First-principles data

Formula, Symmetry, Case, Method, DOS within ~0.4 eV of EF [states/eV per atom], Spin polarization near the Fermi level [%], Total spin magnetic moment of the cell [Bohr magnetons], Largest local magnetic moment (spin contribution) [Bohr magnetons]
Fe7Ir, "I4/mmm, tetragonal", "V_{Fe}^{0} (site 3 of 3), 32 atoms/cell", DFT (r2SCAN), 0.650, -50.56, 78.19, 3.041